Simulation summary

crystal	symmetry	case	functional	remark	result
Pd2Rh5Cr	I4/mmm	-	r2SCAN + SOC	-	chromium orbital moment m_orb for S ∥ c 0.016 μ_B; palladium orbital moment m_orb for S ∥ c 0.022 μ_B; m_orb(Cr) for M ∥ [110] 0.017 μ_B; m_orb(Pd) for M ∥ [110] 0.020 μ_B
SrGaTaO5	C2/c	Fe on Ta's site	r2SCAN with HSE06 band edges	-	classical nonradiative multiphonon (NMP) barrier for electron capture in charge state -1 0.56 eV
C46H26Cl6	P-1	-	r2SCAN+rVV10 shifted to the HSE06 gap	-	static index of refraction (electronic only) 3.22
HgAg2GeO4	Fmm2	free holes	HSE06 + SOC	-	Seebeck coefficient at 900 K and a carrier concentration of 1e+18 cm⁻³ -366 μV K⁻¹; Seebeck coefficient at 900 K and a carrier concentration of 1e+19 cm⁻³ 381 μV K⁻¹; Seebeck coefficient at 900 K and a carrier concentration of 1e+20 cm⁻³ 427 μV K⁻¹; Seebeck coefficient at 900 K and a carrier concentration of 1e+21 cm⁻³ 235 μV K⁻¹
Sr4F9	I4/mmm	-	r2SCAN shifted to the HSE06 gap	-	direct optical absorption coefficient α at λ = 589 nm 28 per μm
Pt2LaB	P6222	-	r2SCAN	-	1D u_rms(La) at 298 K 0.083 Å; 1D u_rms(Pt) at 298 K 0.089 Å; 1D u_rms(B) at 298 K 0.092 Å
Mg2Cu3SbO6	R-3c	neutral Sb monovacancy, under antimony-rich conditions	r2SCAN	-	unrelaxed defect formation energy 11.03 eV
ZnHgS2	Pmc21	-	r2SCAN	-	polaronic hole mass 0.72 m_0
tau7-Al3Fe2Si3	-	-	r2SCAN	-	lowest plasmon frequency 19.73 eV; hyperbolic window width 0.00 eV
AuPt3La2As4	P-4m2	197Au Mössbauer resonance	r2SCAN	-	electric quadrupole splitting at the gold nucleus -0.53 mm/s; main component Vzz of the EFG tensor at Au -5.01 ×10²¹ V/m²; asymmetry parameter of the electric field gradient at Au 0.00
Ru2Li6O7	P-1	-	r2SCAN + SOC	-	orbital moment of Ru with magnetisation in the [1 0.43 0.18] direction 0.017 μ_B; orbital moment of Ru with magnetisation in the [−0.63 1 0.18] direction 0.038 μ_B
AuPtV6	Pm-3	-	r2SCAN	The state that began with all its spins parallel has moments of quite other sizes, and lies 32 meV per spin above this order in r2SCAN, which is far less than in the model. So its spins don't follow the model, and none of these values can be relied on	θCW -318 K
CrMnRuSi	I-4m2	-	r2SCAN	-	Cr 3d projected DOS at the Fermi level (states/eV per Cr atom) 0.60; Mn 3d projected DOS at the Fermi level (states/eV per Mn atom) 0.31; Ru 4d projected DOS at the Fermi level (states/eV per Ru atom) 0.49; Si 3p projected DOS at the Fermi level (states/eV per Si atom) 0.17
melt-quenched amorphous Fe0.71Cr0.1B0.19	-	-	r2SCAN	a learned potential made the glass	Young's modulus 140.503 GPa
TcSr2H6	Fm-3m	-	r2SCAN	-	main component Vzz of the EFG tensor at Sr 2.41 ×10²¹ V/m²; asymmetry parameter of the electric field gradient at Sr 0.00; magnitude of the Sr quadrupole coupling constant 17.8 MHz; Sr NQR frequency ν_NQR (highest line) 2.97 MHz; main component Vzz of the EFG tensor at Tc 14.7 ×10²¹ V/m²; asymmetry parameter of the electric field gradient at Tc 0.00
keutschite (Cu2AgAsS4)	-	As-on-Cu antisite	DD-RSH-CAM	further charges may be stable	trap level Et − Ev (2+/0) 0.40 eV; trap depth Ec − Et (2+/0) 1.09 eV; trap level Et − Ev (0/2-) 1.10 eV; trap depth Ec − Et (0/2-) 0.39 eV
Ru3MnTi4	P4/mmm	-	r2SCAN	-	Curie temperature TC 1000 K; spin-wave bandwidth 495 meV
TlGeRuO6	P312	-	r2SCAN + SOC	-	orbital moment of Ru with magnetisation in the [0.05 0 1] direction -0.017 μ_B; orbital moment of O with magnetisation in the [0.05 0 1] direction 0.004 μ_B; orbital moment of Ru with magnetisation in the [1 0 −0.05] direction -0.010 μ_B
CaFeSi	P4/nmm	-	r2SCAN + SOC	-	magnetocrystalline anisotropy coefficient 0.027 MJ/m³; magnetocrystalline anisotropy energy 0.0098 meV per magnetic atom
IrCoFeNb	Pmmm	-	r2SCAN + SOC	-	niobium orbital moment m_orb for S ∥ c -0.017 μ_B; iron orbital moment m_orb for S ∥ c 0.077 μ_B; cobalt orbital moment m_orb for S ∥ c 0.040 μ_B; iridium orbital moment m_orb for S ∥ c -0.004 μ_B; μ_orb of Nb (spins ∥ b) -0.013 μ_B
GaPtZr4	P4/mcc	-	r2SCAN	-	bulk resistivity times mean free path along the axis where the product is largest 26.3 ×10⁻¹⁶ Ω m²
AuAg6Pd	P-6m2	197Au Mössbauer resonance	r2SCAN	-	electric quadrupole splitting at the gold nucleus 0.21 mm/s; main component Vzz of the EFG tensor at Au 1.99 ×10²¹ V/m²; asymmetry parameter of the electric field gradient at Au 0.00
CoNi2Pt	Cm	-	r2SCAN	-	main component Vzz of the EFG tensor at Co 2.23 ×10²¹ V/m²; asymmetry parameter of the electric field gradient at Co 0.27; magnitude of the Co quadrupole coupling constant 22.7 MHz; Co NQR frequency ν_NQR (highest line) 4.83 MHz; main component Vzz of the EFG tensor at Pt -7.75 ×10²¹ V/m²; asymmetry parameter of the electric field gradient at Pt 0.39
film of ZrSi on AlGaAs2 (001)	-	-	r2SCAN with HSE06 band edges	this method failed a lab check: a barrier's change between two contacts on one III–V crystal; this method failed a lab check: a barrier's change between two nitrides or other such compounds on Si or Ge	Schottky barrier to the conduction band 0.77 eV; Schottky barrier to the valence band 0.97 eV